Simulation summary

Crystal	System	Method	Remark	Initial-state Ga 1s core-level binding energy shift relative to the Ga average in the defect-free film [eV]	Ga 1s BE shift (initial state only, same atom, defective minus pristine) [eV]
amorphous indium-gallium oxide (2:1 In:Ga)	Ga atom (bonded to 4 O; 3.25 Å from the defect) at an O vacancy holding two H (charge +2; as one H on metal and a hydroxyl; the missing O was bonded to 2 In and 2 Ga; nearest metals Ga at 1.8 Å, Ga at 1.9 Å, In at 2.7 Å, In at 3.2 Å and Ga at 3.5 Å)	DFT-r2SCAN	not checked against measurements; a learned potential made the glass; includes a lasting rearrangement of the glass; without the cell's charged background, about 0.2 eV higher per unit of positive charge; with the core hole its sign may differ	-0.08	0.01
amorphous Ga2O3	Ga atom (bonded to 4 O; 3.31 Å from the defect) at interstitial H (charge -1; as a hydroxyl; nearest metals Ga at 2.4 Å, Ga at 2.4 Å, Ga at 2.9 Å, Ga at 3.3 Å and Ga at 3.4 Å)	DFT-r2SCAN	not checked against measurements; a learned potential made the glass; metals trap two of the electrons; includes a lasting rearrangement of the glass; without the cell's charged background, about 0.2 eV higher per unit of positive charge; with the core hole its sign may differ	0.28	0.15
amorphous Ga-Zn oxide (Ga:Zn = 5:1)	Ga atom (bonded to 4 O; to 5 O without the defect; 2.39 Å from the defect) at an O vacancy (charge 0; the missing O was bonded to 3 Ga; nearest metals Ga at 1.5 Å, Ga at 1.7 Å, Ga at 2.4 Å, Ga at 3.1 Å and Ga at 3.4 Å)	DFT-r2SCAN	not checked against measurements; a learned potential made the glass; with the core hole its sign may differ	0.29	0.05
amorphous gallium-zinc oxide (2:1 Ga:Zn)	Ga atom (bonded to 4 O; 3.51 Å from the defect) at an O vacancy (charge +2; the missing O was bonded to 2 Ga and 1 Zn; nearest metals Zn at 1.9 Å, Ga at 1.9 Å, Ga at 3.0 Å, Zn at 3.3 Å and Ga at 3.5 Å)	DFT-r2SCAN	not checked against measurements; a learned potential made the glass; without the cell's charged background, about 0.2 eV higher per unit of positive charge; with the core hole its sign may differ	0.29	0.48
amorphous 1:4:1 indium-gallium-zinc oxide	Ga atom (bonded to 5 O; 2.72 Å from the defect) at interstitial H (charge -1; as a hydroxyl; nearest metals Ga at 2.2 Å, Ga at 2.7 Å, Ga at 2.7 Å, Ga at 2.8 Å and In at 3.0 Å)	DFT-r2SCAN	not checked against measurements; a learned potential made the glass; metals trap two of the electrons, and in HSE06 such forms are almost never as stable as charge +1; includes a lasting rearrangement of the glass; without the cell's charged background, about 0.2 eV higher per unit of positive charge; with the core hole its sign may differ	-0.04	0.09
amorphous Ga-Zn oxide (Ga:Zn = 1:1)	Ga atom (bonded to 5 O; 2.83 Å from the defect) at an O vacancy with one H 4.0 Å away (charge -1; as H on metal; the missing O was bonded to 2 Ga and 2 Zn; the metals nearest to the vacant site are Ga at 1.3 Å, Zn at 1.8 Å, Zn at 2.1 Å, Zn at 3.2 Å and Zn at 3.4 Å)	DFT-r2SCAN	not checked against measurements; a learned potential made the glass; metals trap two of the electrons; without the cell's charged background, about 0.2 eV higher per unit of positive charge; with the core hole its sign may differ	0.30	0.16
amorphous gallium-zinc oxide (1:2 Ga:Zn)	Ga atom (bonded to 4 O; 3.19 Å from the defect) at an O vacancy (charge +2; the missing O was bonded to 3 Zn; nearest metals Zn at 1.8 Å, Zn at 1.9 Å, Ga at 3.0 Å, Ga at 3.1 Å and Ga at 3.2 Å)	DFT-r2SCAN	not checked against measurements; a learned potential made the glass; includes a lasting rearrangement of the glass; without the cell's charged background, about 0.2 eV higher per unit of positive charge; with the core hole its sign may differ	0.19	-0.04
amorphous In-Ga oxide (In:Ga = 1:2)	Ga atom (neighbours O at 1.83, 1.83 and 1.84 Å; H at 1.60 Å; nearest metal Ga at 3.10 Å; 1.6 Å from the defect) at an O vacancy holding one H (charge +1; as H on metal; the missing O was bonded to 1 In and 2 Ga; nearest metals Ga at 1.7 Å, In at 2.0 Å, Ga at 2.6 Å, Ga at 3.3 Å and In at 3.4 Å)	DFT-r2SCAN	not checked against measurements; a learned potential made the glass; without the cell's charged background, about 0.2 eV higher per unit of positive charge; with the core hole its sign may differ	0.32	0.44
underdense amorphous InGaZnO4 of density 5.53 g/cm³	Ga atom (bonded to 5 O; 2.86 Å from the defect) at interstitial H (charge +1; as a hydroxyl; nearest metals Ga at 2.3 Å, Zn at 2.4 Å, Zn at 2.5 Å, Zn at 2.5 Å and Ga at 2.9 Å)	DFT-r2SCAN	not checked against measurements; a learned potential made the glass; without the cell's charged background, about 0.2 eV higher per unit of positive charge; with the core hole its sign may differ	0.00	-0.15
amorphous gallium-zinc oxide (1:5 Ga:Zn)	Ga atom (bonded to 4 O; 3.07 Å from the defect) at interstitial H (charge -1; as H on metal; nearest metals Zn at 1.7 Å, Zn at 1.8 Å, Zn at 2.9 Å, Zn at 3.0 Å and Ga at 3.1 Å)	DFT-r2SCAN	not checked against measurements; a learned potential made the glass; usually not the lowest form at this charge; without the cell's charged background, about 0.2 eV higher per unit of positive charge; with the core hole its sign may differ	-0.24	-0.09
amorphous indium-gallium oxide (1:5 In:Ga)	Ga atom (bonded to 4 O; 3.21 Å from the defect) at interstitial H (charge -1; as H on metal; nearest metals Ga at 1.6 Å, Ga at 1.7 Å, Ga at 2.7 Å, Ga at 3.1 Å and Ga at 3.1 Å)	DFT-r2SCAN	not checked against measurements; a learned potential made the glass; usually not the lowest form at this charge; without the cell's charged background, about 0.2 eV higher per unit of positive charge; with the core hole its sign may differ	-0.37	-0.15
amorphous 3:2:1 indium-gallium-zinc oxide	Ga atom (bonded to 4 O; 3.45 Å from the defect) at interstitial H (charge -1; as H on metal; nearest metals Zn at 1.7 Å, In at 2.0 Å, Ga at 3.0 Å, In at 3.3 Å and Zn at 3.4 Å)	DFT-r2SCAN	not checked against measurements; a learned potential made the glass; usually not the lowest form at this charge; includes a lasting rearrangement of the glass; without the cell's charged background, about 0.2 eV higher per unit of positive charge; with the core hole its sign may differ	-0.04	-0.17
amorphous 2:3:1 indium-gallium-zinc oxide	Ga atom (bonded to 4 O; 2.28 Å from the defect) at an O vacancy holding one H (charge -1; as H on metal; the missing O was bonded to 2 In and 1 Ga; nearest metals In at 1.6 Å, Ga at 2.4 Å, In at 2.4 Å, Ga at 2.8 Å and Zn at 3.1 Å)	DFT-r2SCAN	not checked against measurements; a learned potential made the glass; metals trap two of the electrons, and in HSE06 such forms are almost never as stable as charge +1; without the cell's charged background, about 0.2 eV higher per unit of positive charge; with the core hole its sign may differ	-0.12	-0.06
amorphous In-Ga-Zn oxide (In:Ga:Zn = 2:1:1)	Ga atom (bonded to 4 O; to 5 O without the defect; 2.37 Å from the defect) at an O vacancy (charge +2; the missing O was bonded to 3 In and 1 Ga; nearest metals In at 2.2 Å, In at 2.3 Å, Ga at 2.4 Å, In at 2.5 Å and In at 3.3 Å)	DFT-r2SCAN	not checked against measurements; a learned potential made the glass; without the cell's charged background, about 0.2 eV higher per unit of positive charge; with the core hole its sign may differ	0.70	0.50
amorphous 10:1:1 indium-gallium-zinc oxide	Ga atom (bonded to 4 O; 2.87 Å from the defect) at interstitial H (charge -1; as H on metal; nearest metals In at 1.9 Å, In at 2.2 Å, Ga at 2.9 Å, Zn at 2.9 Å and In at 3.1 Å)	DFT-r2SCAN	not checked against measurements; a learned potential made the glass; usually not the lowest form at this charge; without the cell's charged background, about 0.2 eV higher per unit of positive charge; with the core hole its sign may differ	0.15	0.11